compound; space group; case; functional; remark; lowest resonance frequency in phonon scattering from the phase shifts, including broad resonances [THz]
MgO; Fm-3m; interstitial F, charge -1; HSE06 (partly with r2SCAN force constants) + T-matrix; "not checked against measurements; the defect's scattering is probably a little low; a charged defect's resonance can depend on the cell's size"; 2.2
diamond-cubic germanium; -; Al_i defect, defect charge of +1; r2SCAN + T-matrix; not checked against measurements; 4.2
rhombohedral indium gallium zinc oxide (ZnInGaO4); R3m, rhombohedral; S_O defect, neutral defect at the Ga1Zn3-coordinated O site, ordered configuration; PBEsol (partly with r2SCAN force constants) + T-matrix; "not checked against measurements; the real, disordered material conducts heat much less well"; 2.4
bromellite (beryllia); -; N_O defect, charge state q = 0, spin S = 1/2; HSE06 (partly with r2SCAN force constants) + T-matrix; "not checked against measurements; leaves out scattering by the defect's spin or reorientation"; 16